Calculated properties

Li2SrAsH (Cmcm, no. 63), neutral H vacancy (V_H), simulation box of 40 atoms | DFT (LDA) (remark: doubtful) | calculated largest gap near E_F 0.290 eV
WVS4 (P-3m1) | rVV10 | electronic DOS in a window of about ±0.4 eV centered on the Fermi energy 0.246 states/eV per atom | spin polarisation near the Fermi level -35.54 % | maximum site-projected spin moment 0.780 μ_B
rutile MoO2 (P42/mnm), (110) surface, 6.9 Å film | DFT-r2SCAN | electronic DOS in a window of about ±0.2 eV centered on the Fermi energy 0.471 states/eV per atom
Ti2Pt, (100)-oriented slab, approx. thickness 8 Å, Cu instead of the outermost Pt | DFT-PBEsol | electronic DOS in a window of about ±0.2 eV centered on the Fermi energy 1.263 states/eV per atom